First-principles data

derived from displacements and Berry phases for the dielectric response (r2SCAN+U) predicts that GaMoO4 (space group I41md) has a mean infrared-active phonon frequency of 237 cm^-1. derived from displacements and Berry phases for the dielectric response (r2SCAN+U) predicts that CaLaFeMoO<sub>6</sub> (space group Pc, #7) has a mean infrared-active phonon frequency of 197 cm^-1. derived from displacements and Berry phases for the dielectric response (r2SCAN+rVV10) gives Mg<sub>4</sub>MnSe<sub>5</sub> (space group I-4, #82) a mean infrared-active phonon frequency of 261 cm^-1. derived from displacements and Berry phases for the dielectric response (r2SCAN+U) predicts that Ni2Co(PO4)2 (space group P21) has a mean infrared-active phonon frequency of 306 cm^-1. derived from displacements and Berry phases for the dielectric response (r2SCAN+U) predicts that Li<sub>2</sub>NiSiO<sub>4</sub> (lithium nickel orthosilicate) (space group Pmn2<sub>1</sub>, #31) has a mean infrared-active phonon frequency of 406 cm^-1. derived from displacements and Berry phases for the dielectric response (r2SCAN+U) gives BiNiO(AsO<sub>4</sub>) (space group P-1, #2) a mean infrared-active phonon frequency of 152 cm^-1. derived from displacements and Berry phases for the dielectric response (r2SCAN) gives BaGd<sub>2</sub>O<sub>4</sub> (space group Pnma, #62) a mean infrared-active phonon frequency of 191 cm^-1. derived from displacements and Berry phases for the dielectric response (r2SCAN+U) gives Bi<sub>2</sub>CuFeO<sub>6</sub> (space group R3, #146) a mean infrared-active phonon frequency of 126 cm^-1.